First-principles data

r²SCAN with HSE06 band edges predicts that a nickel interstitial defect (Ni_{i}) in magnesium aluminium oxide spinel (remark: a lower state may be missing; such peaks were too low in GaN) has a PL peak position for radiative hole capture by the +1 charge state of 2.29 eV.